Mn$_3$ZnCo$_2$Ga$_2$N$_2$ [Fmmm] by PBE (remark: doubtful) -> E$_f$ -0.10 eV per atom
In$_2$Ga$_3$AlSbAs$_5$ [Cm] by PET-OMat-S (machine-learned potential) -> E$_f$ -0.24 eV per atom
MoAlGe [P3$_2$12] by r2SCAN -> E$_f$ -0.27 eV per atom
SnPbSi$_4$Ge$_6$ [P1] by PET-OMat-S (machine-learned potential) -> E$_f$ 0.11 eV per atom
V$_4$Fe$_4$BiSb$_3$ [P-43m] by SevenNet-0 (machine-learned potential) -> E$_f$ -0.01 eV per atom
CeTe$_3$ [Cmcm] by SevenNet-l3i5 (machine-learned potential) (remark: doubtful: it includes the strain energy of another functional's geometry) -> E$_f$ -0.97 eV per atom
ordered SrAl$_{0.25}$In$_{0.75}$Sn [P3m1] by PET-MAD-S 1.6 (machine-learned potential) -> E$_f$ -0.60 eV per atom
ordered Sn$_{0.5}$Ge$_{0.25}$Si$_{0.25}$O$_2$ [Pm] by vdW-DF-cx (remark: doubtful: it includes the strain energy of another functional's geometry) -> E$_f$ -1.86 eV per atom
In2SeS [P-3m1], sheet, 1 layer by SevenNet-l3i5 (machine-learned potential) (remark: doubtful: it includes the strain energy of another functional's geometry) -> E$_f$ -0.53 eV per atom
ordered InP$_{0.25}$Sb$_{0.75}$ [Pmm2] by PBEsol -> E$_f$ -0.08 eV per atom
YPtBi [F-43m] by PBE -> E$_f$ -1.05 eV per atom
MgZnHfSnO6 [R3] by SevenNet-0 (machine-learned potential) -> E$_f$ -2.39 eV per atom
ScInN2 [P4/mmm] by SevenNet-0 (machine-learned potential) -> E$_f$ -0.85 eV per atom
B6P5N [Cm] by MACE-MPA-0 (machine-learned potential) -> E$_f$ -0.34 eV per atom
SnPbPCl [P2/m] by PBE -> E$_f$ -0.41 eV per atom
Nb$_2$W$_3$S$_5$Se$_5$ [Cm], nanosheet, 1-layer by optB88-vdW (remark: doubtful: it includes the strain energy of another functional's geometry) -> E$_f$ -0.80 eV per atom
Ru3IrO8 [Pmmm] by PBE -> E$_f$ -0.97 eV per atom
ordered NbAs$_{0.5}$P$_{0.5}$ [Cm] by PBEsol -> E$_f$ -0.92 eV per atom
TiSiC$_2$ [P6$_3$mc] by PET-OMAD-S (machine-learned potential) -> E$_f$ -0.07 eV per atom
Zr$_3$GeO$_8$ [I-42m] by PBEsol -> E$_f$ -3.10 eV per atom
RuNiAl$_3$ [I4mm] by r2SCAN -> E$_f$ -0.66 eV per atom
FeCo$_4$ [C2/m] by PBEsol -> E$_f$ 0.03 eV per atom
Sc$_2$ZnGeO$_6$ [R3] by SevenNet-l3i5 (machine-learned potential) -> E$_f$ -2.52 eV per atom
ordered HgSe$_{0.5}$Te$_{0.5}$ [R3m] by PBE (remark: doubtful: it includes the strain energy of another functional's geometry) -> E$_f$ -0.20 eV per atom
HgZnS2 [P3m1] by PBE -> E$_f$ -0.48 eV per atom
Bi5SbSe4Te5 [P3m1] by MACE-MPA-0+D3(BJ) (machine-learned potential) -> E$_f$ -0.31 eV per atom
ordered H$_2$Cd$_{0.5}$Zn$_{0.5}$O$_2$ [P2/m], nanosheet, 1-layer by r2SCAN+D3(BJ) -> E$_f$ -1.15 eV per atom
Au2In3Sn [R3m] by PBEsol -> E$_f$ -0.23 eV per atom
ordered SnPtS$_{1.5}$Se$_{2.5}$ [Pm] by rVV10 -> E$_f$ -0.40 eV per atom
ZrMoWN$_3$ [Cmc2$_1$] by PET-MAD-S 1.6 (machine-learned potential) -> E$_f$ -0.80 eV per atom
LaPd2Sb2 [P4/nmm] by PBEsol -> E$_f$ -0.91 eV per atom
Ba$_2$CaF$_6$ [P-3m1] by PET-MAD-S 1.6 (machine-learned potential) -> E$_f$ -4.19 eV per atom